Simulation summary

Q: What does LAK on r2SCAN geometries give for a Ga atom (bonded to 4 O; 3.95 Å from the defect) at an O vacancy holding one H (charge +1; as H on metal; the missing O was bonded to 1 Ga and 3 Zn; nearest metals Zn at 1.7 Å, Zn at 2.1 Å, Zn at 2.2 Å, Ga at 3.0 Å and Zn at 3.4 Å) in amorphous ternary oxide containing gallium and zinc in a mole ratio of 1 to 5 (remark: such values missed their lab check; a learned potential made the glass)?
A: The ⁷¹Ga NMR quadrupolar coupling parameter C_Q is -17.8 MHz.

Task: estimate the HSE06 on r2SCAN geometries result for a Ga atom (bonded to 4 O; 3.03 Å from the defect) at interstitial H (charge -1; as a hydroxyl; nearest metals Ga at 2.4 Å, Ga at 2.6 Å, Zn at 2.7 Å, Ga at 3.0 Å and Ga at 3.2 Å) in amorphous ternary oxide containing gallium and zinc in a mole ratio of 5 to 1 (remark: such values missed their lab check; a learned potential made the glass; metals trap two of the electrons; includes a lasting rearrangement of the glass).
Answer: ⁷¹Ga NMR quadrupolar coupling parameter C_Q -23.5 MHz

Q: What does r²SCAN give for a Ga atom (bonded to 5 O; 3.67 Å from the defect) at an O vacancy holding one H (charge -1; as H on metal; the missing O was bonded to 3 Ga; nearest metals Ga at 1.5 Å, Ga at 1.7 Å, Ga at 2.1 Å, Zn at 3.6 Å and Ga at 3.6 Å) in amorphous ternary oxide containing gallium and zinc in a mole ratio of 2 to 1 (remark: such values missed their lab check; a learned potential made the glass; metals trap two of the electrons)?
A: The ⁷¹Ga NMR quadrupolar coupling parameter C_Q is -19.6 MHz and the EFG asymmetry parameter η is 0.33.

Task: estimate the LAK on r2SCAN geometries result for a Ga atom (bonded to 4 O; 3.49 Å from the defect) at an O vacancy (charge +2; the missing O was bonded to 1 Ga and 2 Zn; nearest metals Zn at 2.4 Å, Zn at 2.5 Å, Ga at 3.0 Å, Zn at 3.1 Å and Ga at 3.3 Å) in amorphous In-Ga-Zn oxide (In:Ga:Zn = 1:1:2) (remark: such values missed their lab check; a learned potential made the glass).
Answer: ⁷¹Ga NMR quadrupolar coupling parameter C_Q 19.1 MHz

Task: estimate the r²SCAN result for a Ga atom (bonded to 4 O; 2.88 Å from the defect) at interstitial H (charge -1; as H on metal; nearest metals Ga at 1.6 Å, In at 1.9 Å, Ga at 2.9 Å, Ga at 3.3 Å and In at 3.6 Å) in amorphous ternary oxide containing indium and gallium in a mole ratio of 1 to 2 (remark: such values missed their lab check; a learned potential made the glass; usually not the lowest form at this charge).
Answer: ⁷¹Ga NMR quadrupolar coupling parameter C_Q -17.1 MHz and EFG asymmetry parameter η 0.31

Q: What does HSE06 on r2SCAN geometries give for a Ga atom (bonded to 4 O; 3.95 Å from the defect) at an O vacancy (charge +2; the missing O was bonded to 2 In and 2 Ga; nearest metals In at 2.1 Å, Ga at 2.2 Å, In at 2.2 Å, Ga at 2.5 Å and Ga at 3.7 Å) in amorphous In-Ga oxide (In:Ga = 2:1) (remark: such values missed their lab check; a learned potential made the glass)?
A: The ⁷¹Ga NMR quadrupolar coupling parameter C_Q is 24.3 MHz.

Task: estimate the r²SCAN result for a Ga atom (bonded to 4 O at 1.81 to 1.90 Å) in a-In–Ga–Zn–O with cation ratio In:Ga:Zn = 2:1:3 (defect-free, melt-quenched sample 5) (remark: such values missed their lab check; a learned potential made the glass).
Answer: ⁷¹Ga NMR quadrupolar coupling parameter C_Q 19.1 MHz and EFG asymmetry parameter η 0.64

Task: estimate the LAK on r2SCAN geometries result for a Ga atom (bonded to 4 O; 2.76 Å from the defect) at an O vacancy holding one H (charge -1; as H on metal; the missing O was bonded to 1 Ga and 3 Zn; nearest metals Ga at 1.8 Å, Zn at 2.6 Å, Zn at 2.6 Å, Zn at 2.7 Å and Ga at 2.8 Å) in amorphous ternary oxide containing gallium and zinc in a mole ratio of 1 to 1 (remark: such values missed their lab check; a learned potential made the glass; metals trap two of the electrons; includes a lasting rearrangement of the glass).
Answer: ⁷¹Ga NMR quadrupolar coupling parameter C_Q 19.1 MHz

Q: What does LAK on r2SCAN geometries give for a Ga atom (with a share of the trapped electrons; neighbours O at 1.86, 1.97 and 1.97 Å; nearest metal Ga at 2.62 Å; 1.56 Å from the defect) at an O vacancy (charge 0; the missing O was bonded to 3 Ga; nearest metals Ga at 1.6 Å, Ga at 1.7 Å, Ga at 1.8 Å, Ga at 3.2 Å and Ga at 3.4 Å) in Ga₂O₃ in the amorphous phase (remark: such values missed their lab check; a learned potential made the glass)?
A: The ⁷¹Ga NMR quadrupolar coupling parameter C_Q is -23.2 MHz and the EFG asymmetry parameter η is 0.62.

Q: What does r²SCAN give for a Ga atom (bonded to 4 O; 2.93 Å from the defect) at an O vacancy holding one H (charge +1; as H on metal; the missing O was bonded to 1 Ga and 3 Zn; nearest metals Zn at 1.8 Å, Zn at 1.8 Å, Zn at 2.7 Å, Zn at 2.9 Å and Ga at 2.9 Å) in a-In–Ga–Zn–O with cation ratio In:Ga:Zn = 1:3:6 (remark: such values missed their lab check; a learned potential made the glass; includes a lasting rearrangement of the glass)?
A: The ⁷¹Ga NMR quadrupolar coupling parameter C_Q is -16.0 MHz and the EFG asymmetry parameter η is 0.68.

Q: What does HSE06 on r2SCAN geometries give for a Ga atom (bonded to 4 O; 1.92 Å from the defect) at an O vacancy (charge +2; the missing O was bonded to 1 Ga and 2 Zn; nearest metals Ga at 1.9 Å, Zn at 2.6 Å, Zn at 3.0 Å, Ga at 3.0 Å and Zn at 3.6 Å) in amorphous ternary oxide containing gallium and zinc in a mole ratio of 1 to 2 (remark: such values missed their lab check; a learned potential made the glass)?
A: The ⁷¹Ga NMR quadrupolar coupling parameter C_Q is 26.2 MHz.

Task: estimate the LAK on r2SCAN geometries result for a Ga atom (bonded to 4 O and 1 H; to 4 O without the defect; 1.71 Å from the defect) at an O vacancy holding one H (charge +1; as H on metal; the missing O was bonded to 3 Ga; nearest metals Ga at 1.7 Å, Ga at 1.9 Å, Ga at 2.4 Å, Ga at 3.6 Å and Ga at 3.8 Å) in a-In–Ga–Zn–O with cation ratio In:Ga:Zn = 1:4:1 (remark: such values missed their lab check; a learned potential made the glass).
Answer: ⁷¹Ga NMR quadrupolar coupling parameter C_Q -29.8 MHz

Q: What does HSE06 on r2SCAN geometries give for a Ga atom (bonded to 5 O at 1.86 to 2.04 Å) in amorphous In-Ga-Zn oxide (In:Ga:Zn = 1:2:1) (defect-free, quenched sample 8) (remark: such values missed their lab check; a learned potential made the glass)?
A: The ⁷¹Ga NMR quadrupolar coupling parameter C_Q is 9.7 MHz.

Q: What does HSE06 on r2SCAN geometries give for a Ga atom (bonded to 4 O; 2.52 Å from the defect) at interstitial H (charge -1; as a hydroxyl; nearest metals Ga at 2.5 Å, In at 2.6 Å, Zn at 2.6 Å, Zn at 3.0 Å and In at 3.1 Å) in amorphous In-Ga-Zn oxide (In:Ga:Zn = 3:2:1) (remark: such values missed their lab check; a learned potential made the glass; it may ionize in a larger cell; metals trap two of the electrons, and in HSE06 such forms are almost never as stable as charge +1; includes a lasting rearrangement of the glass; the sign means little, as η is near 1)?
A: The ⁷¹Ga NMR quadrupolar coupling parameter C_Q is -27.7 MHz.

Q: What does HSE06 on r2SCAN geometries give for a Ga atom (bonded to 5 O at 1.88 to 1.95 Å) in amorphous ternary oxide containing indium and gallium in a mole ratio of 1 to 5 (defect-free, melt-quenched sample 4) (remark: such values missed their lab check; a learned potential made the glass)?
A: The ⁷¹Ga NMR quadrupolar coupling parameter C_Q is -8.2 MHz.

Task: estimate the r²SCAN result for a Ga atom (bonded to 4 O at 1.83 to 1.89 Å) in amorphous In-Ga oxide (In:Ga = 1:1) (defect-free, quenched sample 5) (remark: such values missed their lab check; a learned potential made the glass; the sign means little, as η is near 1).
Answer: ⁷¹Ga NMR quadrupolar coupling parameter C_Q -11.9 MHz and EFG asymmetry parameter η 0.97